Calculated properties

When the (H_{i}–Al_{La}) defect complex in A-La2O3 (charge 0, spin 1/2, about C1 symmetry, nucleus: Al with 4 O at 1.79 to 1.80 Å, part of the defect, 4.08 Å from the atom with the most spin) is calculated with r2SCAN on HSE06 geometries (remark: this charge is never the stable one; the cell is far too small for this state), the ²⁷Al CQ is 6.80 MHz and the spin-up minus spin-down electron count in the atom's Voronoi cell is 0.003 electrons.
We ran DFT-r2SCAN on an H atom in an interstitial position near the boundary between orthorhombic HfO2(100) and amorphous SiO2 (1.5 Å into the amorphous SiO2 from interface 2, bonded to 1 O at charge +1, bonded to 1 Hf + 1 Si at charge -1) (remark: one site in one model; its depth differs with its charge; the same calculation in HSE06 missed its lab check) and found that its (+1/-1) charge transition level above the VBM of orthorhombic HfO2 is 3.62 eV.
We ran CCSD(T)//ωB97X-D3(BJ) on gas-phase ZrCl4(NH3) fragmenting into ZrCl3(NH3) and atomic chlorine (remark: not checked against measurements) and found that its BDE at 0 K is 4.79 eV.
When the band of the bend of CH bonded to two C and Ir (the highest in wavenumber of 5 such; 3 modes per cell) at the reacting site after the step O-H* + Ir(MeCp)(chd) → O-Ir(chd)* + MeCpH (chd = 1,3-cyclohexadiene) on Q³ α-cristobalite SiO2(101) surface (4.9 SiOH nm⁻²) (1.6 nm² cell) is calculated with DFT-PBEsol (remark: such values missed their lab check in r2SCAN+rVV10; the product may have lower forms), the intensity-weighted centroid of the harmonic frequencies is 1076 cm⁻¹.
When an N atom (bonded to 4 Ti at 1.97 to 2.21 Å; 2.4 Å from the defect's centre; 0.5 Å into the electrode from the electrode's outer plane) at interstitial F (0.6 Å outside the electrode's outer plane) in a stack of TiN(001)/m-HfO2(010)/TiN(001) stack with 7.5 extra O atoms per nm² is calculated with LAK ΔSCF on r2SCAN geometries (remark: atoms' shifts narrowly missed their lab check; one small model of the interface; includes a wider rearrangement of the stack; atoms move off their sites), the Fermi-level-referenced N 1s binding energy (calibrated with one measured line) is 395.44 eV and the N 1s XPS peak shift on the binding-energy scale, measured from the mean position inside the defect-free electrode is -1.56 eV.
We ran DFT-HSE06 on the (H_{i}–Ti_{Ga}) defect complex in β-Ga2O3 (space group No. 12) (on the Ga site with 6 O neighbours at a mean 2.00 Å, net spin 0 μB at charge +2 and 1 μB at charge +1, in a metastable form at charge +1) (remark: the pair isn't bound at some charges; such values missed their lab check) and found that its structural relaxation energy of the q = +2 state from the atomic positions of the q = +1 state is 1.06 eV, its Huang–Rhys factor in charge state +2, starting from the geometry of charge state +1 is 18, its energy of the effective phonon mode at charge +2, 1D configuration coordinate for the +2/+1 transition is 54 meV, its structural relaxation energy of the q = +1 state from the atomic positions of the q = +2 state is 1.07 eV, its Huang–Rhys factor in charge state +1, starting from the geometry of charge state +2 is 19 and its energy of the effective phonon mode at charge +1, 1D configuration coordinate for the +2/+1 transition is 51 meV.
When gaseous SbFCl2 (name: dichlorofluoroantimony) is calculated with binary-encounter-Bethe (BEB) theory on G0W0 levels//ωB97X-D3(BJ) (remark: not checked against measurements), the σ_ion (total, electron impact, 100 eV) is 11.2 Å², the σ_ion (total, electron impact, 200 eV) is 8.88 Å², the σ_ion (total, electron impact, 500 eV) is 5.19 Å² and the σ_ion (total, electron impact, 1000 eV) is 3.14 Å².
When a ferroelectric o-phase (Pca21) Hf0.5Zr0.5O2 (001) layer between two grounded O-terminated RuO2 (100) contacts (8 cation planes thick, ordered alloy, rutile RuO2 strained to fit the film, abrupt single-domain model, polarization counted from cubic fluorite, with 1 O removed for each outermost cation at its top interface, polarized away from the top interface) is calculated with RPBE on r2SCAN+rVV10 geometries (remark: not checked against measurements; an electrode reconstructed; sensitive to spin; sensitive to spin in the reference capacitor; the reference film became distorted at an interface), the change in conduction band offset at the top electrode relative to the stoichiometric interface is -1.36 eV.
We ran DFT-r2SCAN on a Ga atom (bonded to 4 O; 3.13 Å from the defect) at an O vacancy holding one H (charge +1; as H on metal; the missing O was bonded to 1 In, 2 Ga and 1 Zn; nearest metals Ga at 1.8 Å, Zn at 2.2 Å, In at 2.4 Å, Ga at 3.1 Å and Zn at 3.5 Å) in amorphous In-Ga-Zn-O (In:Ga:Zn = 2:3:1) (remark: not checked against measurements; a learned potential made the glass; includes a lasting rearrangement of the glass; without the cell's charged background, about 0.2 eV higher per unit of positive charge; with the core hole its sign may differ) and found that its Ga 1s binding energy shift in the initial-state approximation, relative to the Ga mean in the pristine film is 0.43 eV and its initial-state contribution to the Ga 1s binding energy shift, referenced to the same atom with no defect present is 0.37 eV.
We ran rev-vdW-DF2 on Ru(acac)(CO) adsorbed on Al/Ru-terminated RuAl(110) (acac: acetylacetonate) and found that its adsorbate Ru–O bond length is 2.09 Å, its max. C-O bond length (adsorbate) is 1.40 Å and its max. Ru-C bond length (adsorbate) is 2.47 Å.
We ran DFT-r2SCAN on Sb interstitial in a-Ru70Ta30 (relaxed from the largest voids, mean over sites) (remark: this method missed its lab check; a learned potential made the glass; other atoms move most in some hops; single hops understate the barrier to diffusion) and found that its lowest hopping barrier (single jump) is 1.59 eV.
When the reaction Ga(CH3)2* + H* → GaCH3* + CH4(g) (elimination from an adsorbed fragment; the group's CH3 leaves with the other site's H, and its Ga atom bonds to that site) at the two atoms of one dimer (Si-Ga(CH3)2 and Si-H) on otherwise passivated Si(001)-(2×1):H surface (2.36 nm² cell) is calculated with transition-state theory on rev-vdW-DF2//r2SCAN+rVV10 (remark: not checked against measurements), the barrier-crossing rate constant at 400 °C expressed as log10(k/s⁻¹) is -0.8, the barrier-crossing rate constant at 600 °C expressed as log10(k/s⁻¹) is 2.3, the barrier-crossing rate constant at 800 °C expressed as log10(k/s⁻¹) is 4.2 and the barrier-crossing rate constant at 1000 °C expressed as log10(k/s⁻¹) is 5.6.
We ran HISS on O_{C} in 3C-SiC (net spin 0 μB at charge +2 and 1 μB at charge +1) (remark: this method missed its lab check) and found that its (2+/+) level relative to the valence band maximum is 2.41 eV and its (2+/+) level's depth below the conduction band minimum is 0.34 eV.
We ran HSE06 ΔSCF on r2SCAN geometries on a Ga atom (neighbours O at 1.85, 1.87 and 1.87 Å; H at 1.58 Å; nearest metal Ga at 2.88 Å; 1.58 Å from the defect) at interstitial H (charge -1; as H on metal; nearest metals Ga at 1.6 Å, In at 2.3 Å, In at 2.9 Å, In at 3.5 Å and In at 3.6 Å) in non-crystalline In-Ga oxide of metal composition In:Ga = 2:1 (remark: not checked against measurements; a learned potential made the glass; usually not the lowest form at this charge; includes a lasting rearrangement of the glass; without the cell's charged background, about 0.2 eV higher per unit of positive charge) and found that its ΔBE(Ga 2p) relative to the Ga mean in the defect-free film is -0.26 eV.
We ran r2SCAN-D4/SMD//B3LYP-D4 on the attack of aqueous OH⁻ that breaks the Si–Si bond of the Si cluster model SiH3-SiH3 (no further explicit waters, etchant at 1 mol/L, associative path) (remark: this method missed its lab check; the change with temperature is unreliable; the vibrations don't confirm a saddle; with so few waters the barrier may be far off) and found that its lg(k/s⁻¹) per bond from Eyring theory at 80 °C and c(etchant) = 1 mol/L is 8.4.
When interstitial Cl in Nb (space group Im-3m) (under 1 bar of Cl2, if no compound forms) is calculated with r2SCAN+rVV10 on rescaled r2SCAN geometries (remark: not checked against measurements), the log10 of the equilibrium concentration of dissolved Cl in atoms per host atom at 100 °C is -12.0, the log10 of the equilibrium concentration of dissolved Cl in atoms per host atom at 400 °C is -8.6 and the log10 of the equilibrium concentration of dissolved Cl in atoms per host atom at 800 °C is -7.0.
When Ir_{Ti} in rutile TiO2 (net spin 0 μB at charge -1 and 1 μB at charge -2) is calculated with HISS (remark: depends on the cell's size; from an extrapolated curve; such values missed their lab check), the structural relaxation energy of the q = -2 state from the atomic positions of the q = -1 state is 1.03 eV and the Huang–Rhys factor in charge state -2, starting from the geometry of charge state -1 is 16.
When a vacancy of B in BN (space group F-43m) (net spin 3 μB at charge 0 and 2 μB at charge -1) is calculated with HISS, the mass-weighted lattice relaxation ΔQ between the 0 and -1 charge states is 0.59 amu^½ Å and the max. atomic displacement, 0/-1 is 0.06 Å.
We ran DFT-PBEsol on disorder due to antisite defects in CoAl (space group No. 221) (long-range order parameter 0.00, where 1 is ordered and 0 random, begun with parallel moments) (remark: the lattice partly rebuilt itself on relaxing; a cell changed shape, which a film might not allow) and found that its average magnitude of the atomic magnetic moments is 0.27 Bohr magnetons and its largest local magnetic moment magnitude is 1.42 Bohr magnetons.
When Si-N bond breaking by H2O, with assistance from H3PO4, in the water-solvated SiF3-NHCH3 cluster model of SiCN (3 further explicit waters, etchant at 1 mol/L, associative path) is calculated with r2SCAN-D4/SMD//B3LYP-D4 (remark: this method missed its lab check; no saddle was found, so a constrained structure stands in for it; in ωB97M-V/SMD it lies below a neighboring minimum, so is no barrier from that side), the relative Gibbs energy of TS1 (Si-O formation, 25 °C, separated reactants taken as zero) is 21.9 kJ/mol.
When Al on Hf's site next to Ta on Hf's site in monoclinic HfO2 (space group P21/c) (charge -1, spin 1/2, about C1 symmetry, nucleus: Hf with 7 O at 2.05 to 2.29 Å, 3.24 Å from the atom with the most spin) is calculated with r2SCAN on HSE06 geometries, the spin-up minus spin-down electron count in the atom's Voronoi cell is 0.046 electrons.
When an O atom (bonded to 2 In and 2 Ga; 2.42 Å from the defect) at an O vacancy holding one H (charge -1; as H on metal; the missing O was bonded to 1 In and 2 Ga; nearest metals Ga at 1.5 Å, In at 1.6 Å, Ga at 2.3 Å, Ga at 3.3 Å and In at 3.4 Å) in amorphous In-Ga oxide (In:Ga = 1:2) is calculated with HSE06 on r2SCAN geometries (remark: such values missed their lab check; a learned potential made the glass; metals trap two of the electrons, and in HSE06 such forms are almost never as stable as charge +1), the C_Q(¹⁷O) is 2.50 MHz.
We ran rev-vdW-DF2 on an ordered monolayer of the phosphonic acid C4H11O3P (R-PO(OH)2 → RPO3H* + H*, R = butyl, H* on a surface anion) on pristine (1-102) face of the α polymorph of Al2O3 (2.74 molecules per nm², 2 per cell) (remark: this kind of calculation missed its lab check; such tilts were far too large; protons moved, so the layer isn't quite the equation's product) and found that its average chain tilt angle with respect to the surface normal is 72.5 deg.
We ran DD-r2SCAN on the (Zn_{Ga}–Mg_{Zn}) defect complex in InGaZnO4 (space group No. 10) (with its cations ordered, net spin 1 μB at charge 0 and 0 μB at charge -1) (remark: the carrier changes its orbital on the way; from an extrapolated curve; such barriers missed their lab check, and real ones can be far lower) and found that its classical h⁺ capture barrier (CCD curve crossing, q_initial = -1) is 0.02 eV.